Computed values

* cubic Pb₂TiSnO₆ (lead titanium tin oxide) [Fm3̄m, #225]: DFT-PBEsol K0 176 GPa